First-principles data

Task: estimate the DFT-r2SCAN result for Tm2Ni2Al in Immm, #71.
Answer: rms displacement u_rms of Tm along [100] at T = 298 K 0.090 Å, root-mean-square displacement of thulium atoms along b at 298 K 0.080 Å, √⟨u_c²⟩ of Tm at 298 K 0.085 Å, rms displacement u_rms of Ni along [100] at T = 298 K 0.083 Å, root-mean-square displacement of nickel atoms along b at 298 K 0.092 Å and √⟨u_c²⟩ of Ni at 298 K 0.098 Å

Task: estimate the r2SCAN+SOC result for conduction-band electrons in K2Cd(N3)4 in C2/m, #12.
Answer: Seebeck coefficient S at T = 600 K and doping concentration 1e+18 cm⁻³ -746 μV K⁻¹, Seebeck coefficient S at T = 600 K and doping concentration 1e+19 cm⁻³ -548 μV K⁻¹, Seebeck coefficient S at T = 600 K and doping concentration 1e+20 cm⁻³ -349 μV K⁻¹ and Seebeck coefficient S at T = 600 K and doping concentration 1e+21 cm⁻³ -143 μV K⁻¹

Q: What does DFT-r2SCAN give for wurtsalt ZnZrN2 in P3m1, #156?
A: The electronic contribution to the dielectric constant is 7.94, the lattice contribution to the permittivity ε_latt is 28.7, the refractive index n is 2.82, the double refraction is 0.289, the normal-incidence reflectance below the band gap is 0.227 and the electronic polarisability is 8.19 Å³ per formula unit.

Q: What does DFT-r2SCAN give for Sc4Ir7Si6 in Im-3m, #229?
A: The √⟨u²⟩ per Cartesian component for Sc at 298 K is 0.089 Å, the √⟨u²⟩ per Cartesian component for Ir at 298 K is 0.055 Å and the √⟨u²⟩ per Cartesian component for Si at 298 K is 0.065 Å.

Task: estimate the DFT-r2SCAN result for LaRh3 in R-3m, #166.
Answer: critical temperature for superconductivity with Coulomb parameter μ* = 0.10 7.0 K and critical temperature for superconductivity with Coulomb parameter μ* = 0.16 4.8 K

Task: estimate the DFT-HSE06 result for the In(3d5/2) photoemission peak of In7GeIrO8 in F-43m, #216.
Answer: BE relative to the VBM 440.58 eV

Task: estimate the DFT-r2SCAN result for NiSiTe in Pca2_1, #29 (absolute temperature 300 K).
Answer: median mean free path of heat-carrying phonons 70 nm, median speed of heat-carrying phonons 2.8 km/s and median τ of heat-carrying phonons 21 ps

Q: What does DFT-HSE06 give for Be2SnGeP4 in I-4, #82?
A: The electronic contribution to the dielectric constant is 9.26, the refractive index n is 3.04, the double refraction is 0.041, the normal-incidence reflectance below the band gap is 0.255 and the electronic polarisability is 26.2 Å³ per formula unit.

Q: What does HSE06+SOC give for Ba2InSbSe5 in Cmc2_1, #36?
A: The intrinsic carrier conc. (T = 900 K) is 9.5e+15 cm⁻³.

Q: What does DFT-r2SCAN give for Ba2Cu2Cd2S5 in C2/m, #12?
A: The frequency of the most intense IR-active phonon is 188 cm^-1, the intensity of the strongest infrared line is 799 km/mol, the sum of infrared (IR) band intensities is 3080 km/mol and the highest LO frequency of the IR-active modes is 306 cm^-1.

Q: What does DFT-r2SCAN give for Cu2ZnGeSe2S2 in Pmn2_1, #31 (absolute temperature 300 K)?
A: The median mean free path of heat-carrying phonons is 180 nm, the median speed of heat-carrying phonons is 2.3 km/s and the median τ of heat-carrying phonons is 59 ps.

Task: estimate the DFT-r2SCAN result for half-Heusler YAuSn (remark: signs depend on the cell's orientation).
Answer: piezoelectric constant d14 7.9 pC/N

Q: What does DFT-r2SCAN give for BaRuIrGe2 in I-4m2, #119?
A: The electrical resistivity along the a axis at 300 K is 34 uOhm cm and the resistivity parallel to c at 300 K is 15 uOhm cm.

Task: estimate the r2SCAN+SOC result for CuInTiS4 in Imma, #74 (remark: The undoped crystal's own electrons and holes change the coefficient by 10 μV/K or more up to 10¹⁹ per cm³ at 300 K, up to 10²⁰ at 600 K and up to 10²¹ at 900 K, and the second set's often at heavier doping and lower temperature too. Those values hang on the gap, and on giving electrons and holes the same relaxation time. r2SCAN can close a real gap. HSE06 gives these bands a gap of 0.58 eV).
Answer: thermoelectric power of the undoped crystal parallel to the c axis at 300 K 104 μV K⁻¹, thermoelectric power of the undoped crystal parallel to the c axis at 600 K 161 μV K⁻¹ and thermoelectric power of the undoped crystal parallel to the c axis at 900 K 128 μV K⁻¹

Q: What does r2SCAN+SOC give for hole-type charge carriers in Na3OCl in Pm-3m, #221 (remark: The holes are so heavy that they may hop rather than move in bands, which the calculation assumes)?
A: The Seebeck coefficient S at T = 900 K and doping concentration 1e+18 cm⁻³ is 938 μV K⁻¹, the Seebeck coefficient S at T = 900 K and doping concentration 1e+19 cm⁻³ is 740 μV K⁻¹, the Seebeck coefficient S at T = 900 K and doping concentration 1e+20 cm⁻³ is 542 μV K⁻¹ and the Seebeck coefficient S at T = 900 K and doping concentration 1e+21 cm⁻³ is 343 μV K⁻¹.

Task: estimate the r2SCAN+SOC result for BaBiSe2F in P4/nmm, #129 (remark: The undoped crystal's own electrons and holes change the coefficient by 10 μV/K or more up to 10¹⁹ per cm³ at 600 K and up to 10²⁰ at 900 K, and the second set's often at heavier doping and lower temperature too. Those values, of which some even have their sign reversed, hang on the gap, and on giving electrons and holes the same relaxation time. r2SCAN usually makes a gap too narrow. HSE06 gives these bands a gap of 0.54 eV).
Answer: Seebeck coefficient S of the undoped material at 300 K -420 μV K⁻¹, Seebeck coefficient S of the undoped material at 600 K -297 μV K⁻¹ and Seebeck coefficient S of the undoped material at 900 K -234 μV K⁻¹

Task: estimate the DFT-r2SCAN result for Cd3O2S in Cc, #9 (absolute temperature 300 K).
Answer: cubic anharmonic force as a percentage of the harmonic force at classical thermal displacements 25, 4ph percentage of the scattering rate of heat-carrying modes 16 and coherences' conductivity κ_C as a percentage of total lattice thermal conductivity 4

Q: What does r2SCAN+SOC give for ordered ZnSnAs1.5P0.5 in C2, #5 (remark: The undoped crystal's own electrons and holes change the coefficient by 10 μV/K or more up to 10¹⁸ per cm³ at 600 K and up to 10¹⁹ at 900 K, and the second set's often at heavier doping and lower temperature too. Those values hang on the gap, and on giving electrons and holes the same relaxation time. r2SCAN usually makes a gap too narrow. HSE06 gives these bands a gap of 0.95 eV)?
A: The ratio of electrical conductivity to relaxation time at 300 K without doping is 3.3e-05 ×10¹⁸ per Ω m s, the ratio of electrical conductivity to relaxation time at 600 K without doping is 0.016 ×10¹⁸ per Ω m s and the ratio of electrical conductivity to relaxation time at 900 K without doping is 0.16 ×10¹⁸ per Ω m s.

Q: What does r2SCAN and r2SCAN+rVV10 give for BaGa2GeSe6 in P1, #1 (remark: signs depend on the cell's orientation)?
A: The Pockels tensor component r11 is -3.71 pm/V, the Pockels tensor component r22 is -3.39 pm/V, the Pockels tensor component r12 is -2.91 pm/V, the Pockels tensor component r61 is -2.58 pm/V, the Pockels tensor component r43 is 2.28 pm/V and the Pockels tensor component r33 is -2.24 pm/V.

Q: What does DFT-r2SCAN give for AlN in R3m, #160?
A: The elastic constant C11 is 406 GPa, the elastic constant C12 is 144 GPa, the elastic constant C13 is 88.3 GPa, the elastic constant C33 is 444 GPa, the elastic constant C44 is 117 GPa and the elastic constant C14 is 11.9 GPa.

Q: What does r2SCAN+SOC give for conduction-band electrons in Zr2NiRuBi2 in I-42d, #122 (remark: The undoped crystal's own electrons and holes change the coefficient by 10 μV/K or more up to 10¹⁸ per cm³ at 600 K and up to 10¹⁹ at 900 K, and the second set's often at heavier doping and lower temperature too. Those values hang on the gap, and on giving electrons and holes the same relaxation time. HSE06 gives these bands a gap of 0.67 eV)?
A: The peak relaxation-time-normalized power factor at 300 K is 6.8 ×10¹⁰ W/(m K² s), the peak relaxation-time-normalized power factor at 600 K is 18 ×10¹⁰ W/(m K² s) and the peak relaxation-time-normalized power factor at 900 K is 31 ×10¹⁰ W/(m K² s).

Q: What does HSE06+SOC give for hole-type charge carriers in PbS in Cmcm, #63?
A: The Seebeck coefficient S at T = 900 K and doping concentration 1e+18 cm⁻³ is 635 μV K⁻¹, the Seebeck coefficient S at T = 900 K and doping concentration 1e+19 cm⁻³ is 439 μV K⁻¹, the Seebeck coefficient S at T = 900 K and doping concentration 1e+20 cm⁻³ is 254 μV K⁻¹ and the Seebeck coefficient S at T = 900 K and doping concentration 1e+21 cm⁻³ is 116 μV K⁻¹.

Task: estimate the r2SCAN+U result for spinel CoMn2O4.
Answer: averaged Co self-IFC 181 N/m, averaged Mn self-IFC 323 N/m and averaged O self-IFC 207 N/m

Q: What does r2SCAN+SOC give for AlSiP3 in Pnma, #62 (remark: The undoped crystal's own electrons and holes change the coefficient by 10 μV/K or more up to 10¹⁸ per cm³ at 600 K and up to 10¹⁹ at 900 K, and the second set's often at heavier doping and lower temperature too. Those values hang on the gap, and on giving electrons and holes the same relaxation time. r2SCAN usually makes a gap too narrow. HSE06 gives these bands a gap of 0.87 eV)?
A: The intrinsic carrier conc. (T = 300 K) is 7e+14 cm⁻³, the intrinsic carrier conc. (T = 600 K) is 3.1e+17 cm⁻³ and the intrinsic carrier conc. (T = 900 K) is 3e+18 cm⁻³.